DFT results

LiRh2Si2 in P4/mbm was studied in r2SCAN meta-GGA, where its formation energy equals -0.79 eV atom⁻¹.
ZrSn3S8 in R-3m was studied in B3LYP, where its calculated Eg (direct) equals 1.942 eV.